According to DFT-PBEsol, C16 Zr2Ni (r2SCAN structure) has a Sharvin conductance per unit area through the (001) plane of 0.506 ×10¹⁵ S/m², a Sharvin conductance per unit area through the (100) plane of 0.571 ×10¹⁵ S/m², a Sharvin conductance per unit area through the (110) plane of 0.559 ×10¹⁵ S/m², a Sharvin conductance per unit area through the (101) plane of 0.539 ×10¹⁵ S/m² and a Sharvin conductance per unit area through the (111) plane of 0.553 ×10¹⁵ S/m².

At the DFT-PBEsol level, LiPd2Sn (Fm-3m) (r2SCAN structure) (remark: the lattice has imaginary phonons at 295 K in one or more functionals) shows a Sharvin conductance per unit area through the (001) plane of 0.908 ×10¹⁵ S/m², a Sharvin conductance per unit area through the (110) plane of 0.898 ×10¹⁵ S/m² and a Sharvin conductance per unit area through the (111) plane of 0.914 ×10¹⁵ S/m².

At the DFT (r2SCAN) level, orthorhombic LuNiC2 (Amm2, #38) (r2SCAN structure, axes a < b < c) (remark: the lattice has imaginary phonons at 295 K in one or more functionals) shows a Sharvin conductance per unit area through the (001) plane of 0.172 ×10¹⁵ S/m², a Sharvin conductance per unit area through the (100) plane of 0.585 ×10¹⁵ S/m², a Sharvin conductance per unit area through the (010) plane of 0.265 ×10¹⁵ S/m², a Sharvin conductance per unit area through the (110) plane of 0.470 ×10¹⁵ S/m², a Sharvin conductance per unit area through the (101) plane of 0.511 ×10¹⁵ S/m² and a Sharvin conductance per unit area through the (011) plane of 0.236 ×10¹⁵ S/m².

According to r2SCAN + SOC, orthorhombic Lu3Cu3Ga8 (Immm, #71) (r2SCAN structure, axes a < b < c) has a Sharvin conductance per unit area through the (001) plane of 0.232 ×10¹⁵ S/m², a Sharvin conductance per unit area through the (100) plane of 0.315 ×10¹⁵ S/m², a Sharvin conductance per unit area through the (010) plane of 0.322 ×10¹⁵ S/m², a Sharvin conductance per unit area through the (110) plane of 0.313 ×10¹⁵ S/m², a Sharvin conductance per unit area through the (101) plane of 0.308 ×10¹⁵ S/m² and a Sharvin conductance per unit area through the (011) plane of 0.314 ×10¹⁵ S/m².